{"formula": "amorphous Al2O3 with 7.2 OH/nm²", "case": "isopropoxodimethylaluminium adsorbed on a full inhibitor layer of aniline (bound by aniline + OH* → C6H6N* + H2O; 4.5 per nm²), less one molecule per cell,, 1.11 nm² cell", "xc": "r2SCAN+rVV10", "remark": "one patch of a glass that a learned potential made; the slab has a lower form", "d(Al_mol···N_inh), shortest [Å]": 2.05, "precursor Al height above the top non-hydrogen atom of the undisturbed layer [Å]": -2.0, "adsorbate net charge from Bader analysis [e]": 0.00}